Calculated properties

| compound | symmetry | system | theory | remark | result |
|---|---|---|---|---|---|
| BaTi5O11 | P21/c | neutral Ba vacancy, 68-atom cell | MS1 | - | largest local magnetic moment (spin contribution) 0.667 Bohr magnetons |
| MoNi3 | Pmmn | (001) surface, 4.4 Å film | r²SCAN | - | γ_surf 2.3 J/m2 |
| tetragonal Zn2Pt4MgGe | P4/mmm, tetragonal | - | vdW-DF-cx | - | DOS near E_F (about ±0.4 eV) 0.296 states/eV per atom |
| tetragonal Ni2CaSiAs (100) | I4mm, tetragonal | 7.9 Å thick film | r2SCAN-L | doubtful: it includes the strain energy of another functional's geometry | γ_surf 1.2 J/m2 |